La2CoAg (P21/m) by r2SCAN -> shortest interatomic distance involving Ag 2.887 Å
MgAgCl3 (P21/m) by r2SCAN -> shortest interatomic distance involving Ag 2.510 Å